With revPBE, we obtain for the lanthanum iron silicide LaFeSi (space group P4/nmm) (+1% [110] uniaxial strain) a density of states within about 0.2 eV of the Fermi level of 0.942 states/eV per atom, an energy relative to the unstrained cell of 0.926 meV/atom and a uniaxial stress, positive in tension of 1.571 GPa.